intermetallic PdAu6(11-23) surface [No. 166] was studied in PBEsol, where its electron work function equals 5.14 eV. Within r2SCAN, intermetallic TaCo2Al5(114) surface [No. 139] (nonmagnetic calculation) is found to have an electron work function of 4.69 eV. Within r2SCAN, the (010) face of Sc2Co5B4 (scandium cobalt boride) [No. 69] (nonmagnetic calculation) is found to have an electron work function of 3.67 eV. Within r2SCAN, W15RhB16 [C2] is found to have an enthalpy of formation of -0.34 eV/atom.